Si(110), with one H on each top Si atom versus amorphous SiO2 with 4.1 OH per nm², initial uptake of SiHCl3 with no inhibitor, precursor at 10 Pa | transition-state theory on r2SCAN+rVV10 (no better than guessing on published processes) (remark: this method missed its lab check on sticking probabilities; first steps on ideal surfaces, not a film's selectivity; one patch of a glass that a learned potential made; the limits are for a further step that takes 1 s or no time; the slab has a lower form; this approach missed its lab check on selectivity) | lower limit of log10 of the uptake rate on H-terminated Si(110) over that on SiO2 (400 °C) -14.1 | lower limit of log10 of the uptake rate on H-terminated Si(110) over that on SiO2 (500 °C) -12.0 | lower limit of log10 of the uptake rate on H-terminated Si(110) over that on SiO2 (600 °C) -10.4 | upper limit of log10 of the uptake rate on H-terminated Si(110) over that on SiO2 (400 °C) -9.7 | upper limit of log10 of the uptake rate on H-terminated Si(110) over that on SiO2 (500 °C) -8.2 | upper limit of log10 of the uptake rate on H-terminated Si(110) over that on SiO2 (600 °C) -7.0